Simulation summary

Calculations on Ca5 F1 O12 P3 (P6_3/m) with r²SCAN shifted to the HSE06 gap yield a static refractive index n(0) of 1.65, an optical dielectric constant of 2.72, an optical constant n at 589 nm of 1.66, a static electronic birefringence of 0.004, a birefringence Δn at 589 nm of 0.004 and a V-number of 75. As measured, it has a refractive index of 1.63 (single crystal, at 587.6 nm), an electronic permittivity of 2.67 (apatite, along c) and a size of the birefringence of 0.003 (apatite, at 589 nm).
Calculations on Bi1 Ir1 Mg2 (P4/mmm) with DFT-r2SCAN yield a bulk modulus K of 65 GPa.
With DFT-HSE06, we obtain for Ba5 O11 Ta2 (C2/c) a calculated minimum vertical gap between the valence and conduction bands of 4.67 eV, a calculated Eg (with SOC) of 4.63 eV and a calculated direct band gap with SOC of 4.64 eV.
With DFT-r2SCAN, we obtain for Dy1 Ge1 Mn1 (Pnma) an electronic DOS at the Fermi energy of 0.84 per eV per atom.